DFT results

| Compound | Symmetry | Method | E_mix (ref. LaVO4 and YVO4, both I41/amd) [meV per atom] |
|---|---|---|---|
| LaYV2O8 | I-4m2 | SOGGA11-X | 20.07 |